Simulation summary

1. PtCu (P6̄m2): PW91 ρ_0 × λ (∥ c) 12.87 10⁻¹⁶ Ω m²
2. Sc₂PC₂ (I4/mmm): DFT (r2SCAN) ρ_0 × λ (∥ c) 12.66 10⁻¹⁶ Ω m²
3. perovskite AlTi₃C, -0.75% biaxial strain parallel to (001): DFT (r2SCAN) ρ_0 × λ (∥ c) 15.27 10⁻¹⁶ Ω m², strain-induced change in total energy 1.954 meV atom⁻¹, mean in-plane stress σ_∥ (positive = tensile) -2.947 GPa
4. Be (P6₃/mmc): AM05 ρ_0 × λ (∥ c) 23.66 10⁻¹⁶ Ω m²
5. Ru5Ir (R32): DFT (r2SCAN) ρ_0 × λ (∥ c) 4.380 10⁻¹⁶ Ω m²
6. TaGa3 (I4/mmm): DFT-PBEsol ρ_0 × λ (∥ c) 31.00 10⁻¹⁶ Ω m²
7. OsO₂ (P4₂/mnm), +1% biaxial strain parallel to (001): DFT (r2SCAN) ρ_0 × λ (∥ c) 19.50 10⁻¹⁶ Ω m², strain-induced change in total energy 3.142 meV atom⁻¹, mean in-plane stress σ_∥ (positive = tensile) 4.728 GPa
8. IrO2 (P42/mnm), at 3 GPa: DFT-PBEsol ρ_0 × λ (∥ c) 15.54 10⁻¹⁶ Ω m²
9. hexagonal ReB₂: DFT (r2SCAN) ρ_0 × λ (∥ c) 6.338 10⁻¹⁶ Ω m²
10. In₃Ag₂ (P3̄m1): DFT-PBEsol ρ_0 × λ (∥ c) 9.552 10⁻¹⁶ Ω m²
11. Rh₂BaP₂ (I4/mmm): DFT-PBEsol ρ_0 × λ (∥ c) 16.04 10⁻¹⁶ Ω m²
12. D022 Al₃Nb (I4/mmm): DFT-PBEsol ρ_0 × λ (∥ c) 65.70 10⁻¹⁶ Ω m²
13. AgTi₂ (I4/mmm), fixed Zr₂Ag cell: DFT-PBEsol ρ_0 × λ (∥ c) 14.07 10⁻¹⁶ Ω m²
14. 3C-Ag, +0.75% biaxial strain parallel to (001): WC ρ_0 × λ (∥ c) 8.372 10⁻¹⁶ Ω m²
15. TaTiSi₂ (P4/mmm), fixed TiTaAl₂ cell: DFT (r2SCAN) ρ_0 × λ (∥ c) 9.783 10⁻¹⁶ Ω m²
16. Zr₂TaC₂N (P3m1), fixed HfZr₂C₂N cell: DFT-PBEsol ρ_0 × λ (∥ c) 14.88 10⁻¹⁶ Ω m²